harmonic transition-state theory on rev-vdW-DF2 predicts that the reaction Rh(cyclo[CCH2CH2CHCHCH2CH2CH])(EtCp)* → Rh(EtCp)* + cyclo[CCH2CH2CHCHCH2CH2CH]* on Rh(100) (remark: this method missed its lab check on barriers; a much lower path may exist; DFT didn't follow the whole path; the saddle is mainly another motion than the bond's breaking) has a log10 of the backward rate constant in s⁻¹ (300 °C, per site at unit coverages) of -3.1.

rev-vdW-DF2 predicts that TaCl adsorbed on Al-terminated Al3Ta(110) precovered with 17.2 Al per nm² (1.4 nm² cell) (remark: this method missed its lab check on clean surfaces; the surface itself rearranges) has a formation energy (against Ta(s), HCl(g) and H2(g)) of -0.52 eV and a change in adsorption energy from the clean surface (positive if weaker) of -0.33 eV.

rev-vdW-DF2//r2SCAN+rVV10 gives the reaction SiMe3Cl → SiMe3* + Cl* (dissociative adsorption) on bare monoclinic HfO2(-111) (1.31 nm² cell) (remark: not checked against measurements; the product has a lower form) a reaction energy (from the separated reactants to the product) of -1.86 eV.

PBE0-D3(BJ) on r2SCAN+rVV10 geometries gives one He atom in a-SiOₓ (x = 1.75, Si₄₀O₇₀ model) (at one cell's bottleneck, in a ring of 7 Si and 7 O atoms, centred 2.07 Å from the nearest atom of the undisturbed glass, closest contact He to O 2.28 Å) (remark: not checked against measurements; the glass is a bond-switching model) a barrier to permeation (highest point of the easiest path through the glass, relative to the free gas) of 0.37 eV.

HSE gives an Al atom occupying a Zr lattice site paired with a N atom occupying an O lattice site in HfO₄Zr (Pc) (polar orthorhombic phase, Hf and Zr in alternate (001) planes, charge +3, spin 1/2, on the O site with 1 Hf and 2 Zr at a mean 2.11 Å, about C1 symmetry, nucleus: Hf with 7 O at 2.06 to 2.30 Å, 3.1 Å from the atom with the most spin) (remark: the isotropic part lacks core polarization) a principal ¹⁷⁷Hf hyperfine value (smallest in size) of 17.0 MHz, a principal ¹⁷⁷Hf hyperfine value (middle in size) of 17.2 MHz and a principal ¹⁷⁷Hf hyperfine value (largest in size) of 25.5 MHz.

r²SCAN gives a Ga atom (neighbours O at 1.84, 1.86 and 1.87 Å; nearest metal Zn at 2.92 Å; 1.92 Å from the defect) with the most spin in its sphere at an O vacancy holding one H (charge 0; as H on metal; the missing O was bonded to 1 In and 2 Ga; nearest metals Ga at 1.7 Å, Ga at 1.9 Å, In at 2.4 Å, Ga at 3.4 Å and Zn at 3.5 Å) in a-In–Ga–Zn–O with cation ratio In:Ga:Zn = 1:4:1 (remark: not checked against measurements; a learned potential made the glass; it may ionize in a larger cell; this method's Ga and In couplings were 30 to 70% too small in two measured radicals; the isotropic part lacks core polarization; this form is never the stable one in HSE06) an isotropic ⁶⁹Ga hyperfine coupling of 2972 MHz, a principal ⁶⁹Ga hyperfine value (smallest in size) of 2898 MHz, a principal ⁶⁹Ga hyperfine value (middle in size) of 2899 MHz and a principal ⁶⁹Ga hyperfine value (largest in size) of 3119 MHz.

LAK with a full core hole on r2SCAN geometries gives an O atom (neighbours Ga at 1.82 Å (which has 4 O), Zn at 1.89 Å (3 O), Ga at 1.89 Å (4 O); 2.89 Å from the defect) at an O vacancy (charge +2; the missing O was bonded to 2 Ga and 2 Zn; nearest metals Ga at 1.9 Å, Zn at 2.2 Å, Zn at 2.3 Å, Ga at 3.3 Å and Zn at 3.6 Å) in non-crystalline Ga-Zn oxide of metal composition Ga:Zn = 1:1 (1 eV broadening, energy scale calibrated to ZnO's measured peak) (remark: such values missed their lab check; a learned potential made the glass; includes a lasting rearrangement of the glass) an onset of the O K-edge absorption (where the cross-section reaches 0.25 Mb) of 532.29 eV, a centroid of the O K-edge absorption (over 528 to 548 eV) of 538.76 eV, a peak energy of the O K-edge absorption (1st of 3 peaks) of 533.3 eV, a peak energy of the O K-edge absorption (2nd of 3 peaks) of 535.2 eV and a peak energy of the O K-edge absorption (3rd of 3 peaks) of 536.9 eV.

HSE06 on r2SCAN geometries predicts that an O atom (bonded to 2 Ga and 1 Zn; 3.28 Å from the defect) at interstitial H (charge -1; as H on metal; nearest metals Zn at 1.6 Å, Zn at 2.0 Å, Zn at 2.7 Å, Zn at 2.9 Å and Zn at 3.0 Å) in amorphous Ga-Zn oxide (Ga:Zn = 1:2) (remark: such values missed their lab check; a learned potential made the glass; usually not the lowest form at this charge; includes a lasting rearrangement of the glass) has a quadrupole coupling C_Q of ¹⁷O of 5.73 MHz.

RPBE//r2SCAN+rVV10 predicts that the etch step *Ir + *OH + HF(g) → *Ir-F + H2O(g) (HF turning OH into H2O; once the site has reacted with 1 HF) on clean IrO₂(110) slab (1.20 nm² cell) (remark: not checked against measurements; a structure isn't fully relaxed; its electronic state is in doubt; other bonds change too) has a reaction energy (from the separated reactants to the separated products) of 1.01 eV.

LAK on r2SCAN geometries predicts that an O atom (bonded to 1 In, 1 Ga and 2 Zn; 2.93 Å from the defect) at an O vacancy with one H 4.0 Å away (charge -1; as H on metal; the missing O was bonded to 2 In and 2 Zn; the metals nearest to the vacant site are Ga at 1.6 Å, In at 1.6 Å, Zn at 2.1 Å, Ga at 3.2 Å and Zn at 3.4 Å) in a-In–Ga–Zn–O with cation ratio In:Ga:Zn = 3:1:1 (remark: such values missed their lab check; a learned potential made the glass; it may ionize in a larger cell; metals trap two of the electrons, and in HSE06 such forms are almost never as stable as charge +1; the sign means little, as η is near 1) has a quadrupole coupling C_Q of ¹⁷O of 2.42 MHz.

rev-vdW-DF2 gives the band of the rock of CH3 bonded to Ga (the lower in wavenumber of 2 such; 2 modes per cell) at the reacting site after the step Hf-O-H* + GaMe3 → Hf-O-GaMe2* + CH4 (earlier: HfCl4 binds at O-H and loses Cl as HCl, then H2O replaces the grafted group's Cl with OH, releasing HCl (three times)) on α-cristobalite SiO2(101) with 4.9 single silanols per nm² (1.6 nm² cell) (remark: not checked against measurements; the product may have lower forms) an infrared intensity (per cell, field normal to the surface) of 6.7 km/mol.

HSE06 on r2SCAN geometries gives an In atom (neighbours O at 2.14, 2.23, 2.24, 2.24 and 2.42 Å; H at 1.81 Å; nearest metal Zn at 3.01 Å; 1.8 Å from the defect) at an O vacancy with one H 2.1 Å away (charge -1; as H on metal; the missing O was bonded to 3 In; the metals nearest to the vacant site are In at 1.8 Å, In at 2.1 Å, In at 2.5 Å, In at 3.7 Å and In at 3.7 Å) in amorphous In-Ga-Zn oxide (In:Ga:Zn = 3:1:2) (remark: such values missed their lab check, which had only other elements; a learned potential made the glass; the structure isn't a minimum in HSE06; it may ionize in a larger cell; metals trap two of the electrons, and in HSE06 such forms are almost never as stable as charge +1) a quadrupole coupling C_Q of ¹¹⁵In of 322 MHz and a field-gradient asymmetry η of 0.51.

r²SCAN gives B on Si's site next to B on Si's site in 3C-SiC (F-43m) (3C polytype, charge -1, Cs symmetry, atom: the defect's B with the longer distance to its nearest C, with 4 C as neighbours) an on-site force constant (stiffest axis, with all other atoms held) of 19.1 eV/Å², an on-site force constant (middle axis, with all other atoms held) of 15.4 eV/Å² and an on-site force constant (softest axis, with all other atoms held) of 11.7 eV/Å².

r²SCAN predicts that a Zn atom (bonded to 4 O; 3.41 Å from the defect) at an O vacancy (charge 0; the missing O was bonded to 1 In and 3 Zn; nearest metals Zn at 1.5 Å, Zn at 1.7 Å, Zn at 1.8 Å, In at 2.8 Å and In at 2.9 Å) in non-crystalline In-Zn oxide of metal composition In:Zn = 1:2 (remark: such values missed their lab check; a learned potential made the glass; the sign means little, as η is near 1) has a quadrupole coupling C_Q of ⁶⁷Zn of -11.2 MHz and a field-gradient asymmetry η of 0.93.

PBEsol on HSE06 geometries predicts that a Nb atom occupying a Zr lattice site paired with an interstitial F atom in monoclinic O₂Zr (charge +1, spin 1/2, about C1 symmetry, nucleus: Zr with 7 O at 2.07 to 2.26 Å, 2.2 Å from the atom with the most spin) (remark: a lower, rearranged state exists) has a quadrupole coupling eQVzz/h of ⁹¹Zr of -35.0 MHz and a net spin on the atom (in its Voronoi cell) of -0.013 electrons.

LDA predicts that wurtzite Al₀.₇₅Sc₀.₂₅N with oxygen substituted on 6.25% of anion sites and a compensating cation-vacancy concentration of 2.08% of cation sites ((0001) film at -2% biaxial strain, one quasi-random Al35Sc12N45O3 cell, uniform polarization reversal through the layered hexagonal structure) (remark: the same calculation in r2SCAN+rVV10 missed its lab check; real films switch at far lower fields) has an intrinsic coercive field from the path's steepest slope (forward) of 34.2 MV/cm and an intrinsic coercive field from the path's steepest slope (backward) of 33.3 MV/cm.

r2SCAN+rVV10 predicts that Sc-doped polar orthorhombic HfO₂ (Pca2₁) with Sc on 12.5% of cation sites and charge-compensating vacancies on 3.12% of O sites (clamped to the polar phase's (111) plane at -2% biaxial strain, in its own lowest orientation, one quasi-random Hf28Sc4O62 cell) has an effective coordination number of Sc of 6.1, a mean bond length of Sc of 2.115 Å, an effective coordination number of Hf of 6.6, a mean bond length of Hf of 2.114 Å, an effective coordination number of O of 3.4 and a mean bond length of O of 2.114 Å.

ωB97M-V/SMD//B3LYP-D4 with 12 explicit outer waters and a learned potential's vibrations gives the aqueous conversion of [Ba(C6H5O7)(H2O)5]⁻ (square antiprismatic, singlet, ligand bound by 1 alcohol OH and 2 carboxyl O, protonated at coordinated alcohol O) to [Ba(C6H5O7)(H2O)5]⁻ (dodecahedral, singlet, ligand bound by 1 alcohol OH and 2 carboxyl O, protonated at coordinated alcohol O) (ligand, in any protonation state: citrate) (remark: not checked against measurements; unsure by about 10 kJ/mol) a standard Gibbs energy change at 25 °C of 32.0 kJ/mol.

LAK on r2SCAN geometries gives a Zn atom (bonded to 5 O at 1.97 to 2.23 Å) in non-crystalline In-Zn oxide of metal composition In:Zn = 1:5 (defect-free, quenched sample 4) (remark: such values missed their lab check; a learned potential made the glass) a quadrupole coupling C_Q of ⁶⁷Zn of -16.1 MHz.

r²SCAN gives an O atom (bonded to 3 Ga and 1 Zn; 2.94 Å from the defect) at interstitial H (charge -1; as H on metal; nearest metals Ga at 1.5 Å, Zn at 2.4 Å, Ga at 2.5 Å, Ga at 2.9 Å and Ga at 3.3 Å) in non-crystalline Ga-Zn oxide of metal composition Ga:Zn = 2:1 (remark: such values missed their lab check; a learned potential made the glass; usually not the lowest form at this charge; the sign means little, as η is near 1) a quadrupole coupling C_Q of ¹⁷O of -1.62 MHz and a field-gradient asymmetry η of 0.95.

HSE06 on r2SCAN geometries predicts that substitutional Sn on the In site at the P-core 30° Shockley partial in InP (F4̄3m) (Burgers vector 1/6⟨112⟩, line along ⟨110⟩, glide plane (111), core structure: glide set, with its core atoms paired along the line, one defect per 16.7 Å of line) (remark: not checked against measurements) has a most stable charge state (at the core, Fermi level at mid-gap) of 1 e and a most stable charge state (in the bulk, Fermi level at mid-gap) of 1 e.

rev-vdW-DF2//r2SCAN+rVV10 predicts that the reaction OMe* → H2C=O* + H* (ligand's decomposition on a metal; following MeOH → OMe* + H) on Co(0001) clean surface (0.84 nm² cell) (remark: not checked against measurements) has a reaction energy of 0.54 eV and a reaction energy (to the product, at the best site found) of 0.47 eV.

PBEsol on HSE06 geometries gives a Mn atom occupying a Si lattice site in zinc-blende GeSi (an ordered alloy, charge -1, spin 2, about Cs symmetry, nucleus: Si with 4 Ge at 2.37 to 2.41 Å, 3.95 Å from the atom with the most spin, mean of 3 alike) (remark: may be spin-contaminated; the isotropic part lacks core polarization) an isotropic ²⁹Si hyperfine coupling a of -7.10 MHz and an axial ²⁹Si hyperfine coupling b (A∥ = a + 2b) of -0.58 MHz.

r2SCAN on r2SCAN+rVV10 geometries predicts that the reaction Si-OH + H2S → Si-SH + H2O of one molecule with one Si-OH bond in amorphous SiO₂ with one OH group per six Si atoms (Si₃₆O₇₅H₆ model) (at one 1.62 Å bond picked as typical, with the attacked Si bonded to 4 O, and the leaving O to 1 H and 1 Si at an angle of 114° to the bond) (remark: barely checked against measurements; the glass is a bond-switching model; probably about 0.2 eV too low, to judge by coupled cluster on molecules; the highest of 2 saddles) has a transition-state energy (relative to the free gas and the empty glass) of 1.74 eV and an activation barrier (from the molecule's lowest state beside the bond) of 1.93 eV.

RPBE//r2SCAN+rVV10 predicts that the ligand transfer F* + AlCl(CH3)2 → Cl* + AlF(CH3)2, which hands Cl to a top Sn atom (originally bonded to 5 O and 1 F) on fluorinated rutile SnO₂(110) (9.3 F/nm²) (1.29 nm² cell) (remark: r2SCAN+rVV10 missed its lab check on barriers; a barrierless path may exist; a higher saddle may lie on the way; a lower path may exist; its electronic state is in doubt; other bonds change too; sensitive to the slab's thickness; the path was followed in a higher electronic state; the saddle covers only part of the step) has an overall barrier (largest rise from any state to a later one, desorption included) of 1.92 eV.

r2SCAN with a full core hole gives an O atom (neighbours Ga at 1.88 Å (which has 4 O), Ga at 1.93 Å (4 O), In at 2.12 Å (6 O); 2.1 Å from the defect) at an O vacancy (charge +2; the missing O was bonded to 3 In and 1 Ga; nearest metals Ga at 2.3 Å, In at 2.3 Å, In at 2.4 Å, In at 2.7 Å and Ga at 2.9 Å) in non-crystalline In-Ga oxide of metal composition In:Ga = 1:2 (1 eV broadening, energy scale calibrated to ZnO's measured peak) (remark: such values missed their lab check; a learned potential made the glass) an onset of the O K-edge absorption (where the cross-section reaches 0.25 Mb) of 532.55 eV, a centroid of the O K-edge absorption (over 528 to 548 eV) of 538.58 eV, a peak energy of the O K-edge absorption (1st of 2 peaks) of 534.3 eV and a peak energy of the O K-edge absorption (2nd of 2 peaks) of 538.0 eV.

PBE0-D3(BJ)/SMD//B3LYP-D4 gives Si-N bond cleavage in Si(NH₂)₃-N(SiH₃)₂ (silicon nitride cluster model) by H₂O₂ in water, O-O bond of H₂O₂ retained (3 further explicit waters, etchant at 1 mol/L, associative path) (remark: this method missed its lab check; probably overstates the barrier, as another protonated group would leave first; rough, as its top isn't a saddle; ωB97M-V's Si-N barriers are far below those from measured etch rates) a Gibbs energy barrier at 25 °C (largest rise from the reactants or any minimum reached first, even off the path) of 75.3 kJ/mol and a log10 of the Eyring rate per bond in s⁻¹ (25 °C, 1 mol/L of etchant) of -0.4.

HSE06 on r2SCAN+rVV10 geometries gives wurtzite GaN with 25% Cr on the cation sublattice (stress-free, one quasi-random Ga36Cr12N48 cell) (remark: this method missed its lab check; a structure has almost no gap, so the k-mesh may be too coarse) a calculated band gap (counting any defect levels) of 1.00 eV.

RPBE//rev-vdW-DF2 gives the surface reaction CH₃CH(CH₃)OH_ads → CH₃CH(CH₂)OH_ads + H_ads on Mo(110) with 5.3 × 10¹⁴ cm⁻² of preadsorbed I (1.12 nm² cell) (remark: the barrier may be too high, as the path starts above the reactants' lowest state; the reactant is unbound in this method, so this means little) an activation barrier from the adsorbed reactant of 1.49 eV.

r2SCAN on r2SCAN+rVV10 geometries gives the reaction Si-C + HCl → Si-Cl + H-C of one molecule with one Si-C bond in amorphous SiOCN with 11 at.% H (Si₄₀O₄₀N₁₈C₁₀H₁₄ model) (at one 1.88 Å bond picked as typical, with the attacked Si bonded to 2 O and 2 C, and the leaving C to 2 H and 2 Si at angles of 106°, 107° and 120° to the bond) (remark: not checked against measurements; the glass is a bond-switching model) an energy of the molecule beside the bond before it reacts (relative to the free gas and the empty glass) of -0.20 eV.

HSE06 ΔSCF on r2SCAN+rVV10 geometries predicts that a Cl atom (bonded to Al of the surface) of reacted BCl3 (split into BCl2 (on Al and O) and Cl (on Al)) on bare a-Al₂O₃ (coverage 0.90 per nm²) (remark: its lab check passed, but had no case like this; one small patch, and a learned potential made the glass; other products may be lower) has a core-level Cl 2p3/2 binding energy (from the vacuum level of the adsorbate-free surface, calibrated to one measured line) of 204.28 eV.

PBE0-D3(BJ)/SMD//B3LYP-D4 gives the aqueous cleavage of the Si-O bond of Si(OSiH3)(CH3)2-OSiH3 (a cluster model of a low-k organosilicate) by H2PO4⁻ (3 further explicit waters, etchant at 1 mol/L, associative path) (remark: this method missed its lab check) a Gibbs energy barrier at 25 °C (largest rise from the reactants or any minimum reached first) of 83.7 kJ/mol and a log10 of the Eyring rate per bond in s⁻¹ (25 °C, 1 mol/L of etchant) of -1.9.